Calculated properties

amorphous Ga2O3, O atom (neighbours Ga at 1.84 Å (which has 4 O), Ga at 1.85 Å (4 O), Ga at 2.11 Å (6 O); 3.77 Å from the defect) at an O vacancy (charge +2; the missing O was bonded to 3 Ga; nearest metals Ga at 1.6 Å, Ga at 2.5 Å, Ga at 2.7 Å, Ga at 3.2 Å and Ga at 3.3 Å), smeared by 1 eV, energy axis anchored to the peak position measured for ZnO by r2SCAN with a full core hole (remark: such values missed their lab check; a learned potential made the glass) → onset energy of the oxygen K-edge NEXAFS spectrum at the 0.25 Mb level 532.18 eV, center of gravity of the O K-edge absorption from 528 to 548 eV 538.64 eV, O K-edge XAS peak position (1st of 4 peaks) 534.4 eV, energy of the 2nd of 4 peaks in the O K-edge XANES 536.9 eV, O K-edge XAS peak energy E_peak (3rd of 4) 539.3 eV, energy of the 4th of 4 peaks in the oxygen K-edge X-ray absorption spectrum 542.9 eV
zinc-blende InP [F-43m, #216], P–Be complex (P_In–Be_In), charge +1, atom: Be with 4 P at 2.19 to 2.49 Å, part of the defect by PBEsol ΔSCF on r2SCAN geometries (remark: such values missed their lab check, which had only other elements; one k-point can split like atoms by about 0.3 eV) → Be 1s XPS chemical shift vs. Be on the In site (q = -1) 0.69 eV
Ir [Fm-3m], kink in the step along [1-10] on the (110) surface, unreconstructed, from the vicinal (15 17 -3) surface with kinks 8.1 Å apart and terraces 10.2 Å wide, mean over the Ir atoms with 11 neighbours within 3.25 Å by GGA-PBEsol → outward displacement from the bulk position normal to the vicinal surface 0.04 angstrom, average bond length change relative to bulk -0.3 %, centre of the occupied d band (εd − EF) -3.69 eV
fourth intermediate in the aqueous cleavage of the Si-O bond of Si(OH)3-OB(OH)3⁻ (a cluster model of borosilicate glass) by HF with HCl, 3 further explicit waters, etchant at 1 mol/L, its parts already together, associative path; at this point: adduct by B3LYP-D4/C-PCM → length of the Si–O bond to the leaving group 1.935 angstrom, Si-F bond length (entering group) 1.694 angstrom, angle between the newly bound group and the leaving group at the reaction center 178 deg
Cl interstitial in amorphous In-Ga-Zn-O (In:Ga:Zn = 1:1:4), relative to ½Cl2 with EF at the conduction band minimum, for a site whose q = -1 configuration is chloride, Cl bridging two Zn atoms at 2.32 and 2.67 Å by HSE06 (relaxed in HSE06) (remark: a learned potential made the glass; not checked against measurements; one site in one model) → ΔEf (charge -1) -1.40 eV
α-quartz SiO2 [P3221], Ga on Si's site next to interstitial Cu, charge +1, spin 1/2, about C1 symmetry, nucleus: O with 2 Si at 1.63 to 1.64 Å, 2.67 Å from the atom with the most spin by r2SCAN on HSE06 geometries → ¹⁷O quadrupolar coupling constant CQ -4.73 MHz, atomic spin population (Voronoi partitioning) 0.016 electrons
EtSH adsorbed on bare amorphous Al2O3, coverage 0.90 per nm², reacted: split into C2H5S (on Al) and H (on O), 1 S-H bond opened by rev-vdW-DF2//r2SCAN+rVV10 (remark: not checked against measurements; one small patch, and a learned potential made the glass; other products may be lower) → reactive adsorption energy from the gas (negative if exothermic) -1.62 eV
amorphous In-Ga-Zn oxide (In:Ga:Zn = 2:3:1), H atom (neighbours Ga at 1.53 Å (which has 3 O), Ga at 2.10 Å (5 O); nearest O at 2.30 and 2.45 Å) at an O vacancy with one H 3.9 Å away (charge -1; as H on metal; the missing O was bonded to 1 In, 2 Ga and 1 Zn; the metals nearest to the vacant site are Zn at 1.5 Å, Ga at 1.8 Å, Ga at 2.1 Å, Zn at 2.6 Å and In at 3.6 Å) by LAK on r2SCAN geometries (remark: such values missed their lab check, which had only other elements; a learned potential made the glass; metals trap two of the electrons, and in HSE06 such forms are almost never as stable as charge +1) → C_Q(²H) 0.093 MHz, EFG tensor asymmetry 0.23
added Co atom in a-La2Hf2O7, charge state +1, EF at midgap, averaged over the lowest-energy site of each cell by r2SCAN+rVV10 on r2SCAN geometries (remark: not checked against measurements; a learned potential made the glass; the glass settled further in some cells) → solution energy referenced to bulk Co 1.06 eV, solution energy referenced to the isolated Co atom -3.83 eV
Si(100)(2×1) with H–Si–Si–H dimers after taking up 0.8 × 10¹⁴ HF/cm², recoil ejection of H from the surface, H atom 0.01 Å below the topmost atom, with 1 H-Si bond to the surface, recoil along the outward surface normal, 1.18 nm² cell, 0 K by RPBE on r2SCAN geometries (remark: the same calculation in r2SCAN missed its lab check on differences between elements' cohesive energies) → energy cost of removing a neutral hydrogen atom with all atomic positions fixed 3.35 eV
Si4O5N2 layer on the (001) surface of silicon, N atom (bonded to 1 B at 1.51 Å and 2 Si at 1.74 to 1.77 Å; bonded to the added B; 2.8 Å into the amorphous Si4O5N2 from the interface) at a Si dangling bond (backed by two N and one O) with B in place of the Si (charge 0; 4.0 Å into the amorphous Si4O5N2 from the interface) in a stack by HSE06 ΔSCF (remark: atoms' shifts narrowly missed their lab check; one small model of the interface) → N 1s chemical shift relative to the same atom in the absence of the defect 0.23 eV
rutile SnO2 [P42/mnm, #136], Pt dopant on a Sn site by DD-RSH-CAM (remark: spin-orbit coupling matters here, and is left out; less sure for a partly filled d or f shell; a charge may not be stable; the host's gap may be too wide) → ε(1+/0) − Ev 1.43 eV, Ec − ε(1+/0) 2.72 eV
CH3CH(CH3)OH* → CH3CH(CH2)OH* + H* on Mo(110) precovered with 10.7 F/nm², 1.12 nm² of surface per periodic cell by rev-vdW-DF2 (remark: the layer has a lower arrangement that the search missed; the layer rearranges into a higher form than its reference, and a lower one may exist) → breaking C-H bond distance at the TS 1.60 angstrom, rigid-slab imaginary frequency at the first-order saddle point, given as a positive number 953 cm⁻¹, q_Bader(ads) at the TS -0.22 e, E_ZPE(TS) − E_ZPE(IS) -0.17 eV
CaF2 [Fm-3m], La migration by the interstitial mechanism, path: the lowest for long-range travel, charge +3 by GGA-PBEsol (remark: not checked against measurements) → diffusion energy barrier 2.96 eV, activation volume for migration (positive when the barrier increases with pressure) 16.9 Å3, minimum ∂Em/∂ε_biax over orientations, (001) plane, tensile strain positive -180 meV/%, dE_m/dε for in-plane biaxial strain, (001) plane (ε > 0 in tension, max. over orientations) -105 meV/%, minimum strain derivative of the migration barrier over orientations, uniaxial stress along [110] (tensile strain positive) -55 meV/%, max. dE_m/dε over orientations (uniaxial stress ∥ [110], tensile ε > 0) -12 meV/%
one V atom on suspended single-layer 1H-MoSe2 containing one Mo vacancy, adatom binding site, substrate supercell of 80 atoms by HSE06+rVV10 on r2SCAN+rVV10 geometries → E_HOMO − E_vac (atom side) -5.32 eV, bottom empty electronic level, measured from the vacuum level on the side where the atom sits -4.54 eV
c-In2O3, Ir dopant on an In site, charge +3, spin 3/2, on the In site with 6 O at a mean 2.18 Å, about S6 symmetry, nucleus: In with 6 O at 2.12 to 2.26 Å, 6.12 Å from the atom with the most spin, mean of 6 alike by r2SCAN on HSE06 geometries → e²Qq/h of ¹¹⁵In 100 MHz, atomic spin population (Voronoi partitioning) 0.000 electrons